Computed values

When In2SnSe (space group I-42d) is calculated with r²SCAN+rVV10, the V/N is 32.6 A^3/atom. When a (110) slab of Cr2RhO6 (space group Cmmm) is calculated with r²SCAN, the surface energy σ is 1.48 J/m².